Simulation summary

| Compound | Symmetry | System | Theory | Result |
|---|---|---|---|---|
| MgBeSi2P4 | I-4 | Al(Mg) defect, optimal growth conditions for forming the defect | r2SCAN with HSE06 band edges | defect formation energy at the valence band maximum (q = +1) -1.56 eV; defect formation energy at the valence band maximum (q = 0) 0.36 eV |
| MnTe2 | P-3m1 | - | r2SCAN+rVV10 | shortest Mn–Te bond length 2.72 Å |
| PtxAg1−xS (x = 0.933) | P4_2/mmc | configurationally random alloy | HSE06 | calculated energy gap 0.4 eV |
| Mg2ZnSe2S | Cmc2_1 | F(Se) defect | r2SCAN with HSE06 band edges | ZPL for capture of a valence-band hole (initial charge state 0) 2.66 eV; reorganization energy for hole capture by the q = 0 defect 1.16 eV; mean phonon energy ħω for hole capture at q = 0 24 meV; lower bound on the Huang–Rhys factor S for hole capture in charge state 0 48.2; classical barrier ΔEb for non-radiative hole capture in the 0 charge state 0.48 eV; emission peak energy for radiative hole capture in charge state 0 1.49 eV |
| CaGa2Se4 | I422 | Ni(Ga) defect, optimal growth conditions for forming the defect | r2SCAN+rVV10 with HSE06 band edges | defect formation energy at the valence band maximum (q = +2) 1.43 eV; defect formation energy at the valence band maximum (q = +1) 1.09 eV; defect formation energy at the valence band maximum (q = 0) 1.25 eV; defect formation energy at the valence band maximum (q = -1) 2.19 eV; defect formation energy at the valence band maximum (q = -2) 4.51 eV; defect formation energy at the valence band maximum (q = -3) 7.88 eV |
| InSiS3 | P-31m | (2-1-15) slab, terminated by 3 S (out of In2S6) over Si, In2S3 (out of In2S6) and Si, from the bulk band edges | HSE06 | E_vac − E_CBM 4.5 eV |
| zinc blende InP | F-43m | N(P)-Zn(In) | r2SCAN | lowest total energy found for defects 4.9 Å apart minus that of the nearest pair in the -1 charge state -0.11 eV |
| Cu4CdZnSn2S8 | P-42m | Tb on Cd's site, in the growth that favours it most | r2SCAN with HSE06 band edges | defect formation energy at the valence band maximum (q = +1) 0.57 eV; defect formation energy at the valence band maximum (q = 0) 1.69 eV; defect formation energy at the valence band maximum (q = -1) 2.90 eV |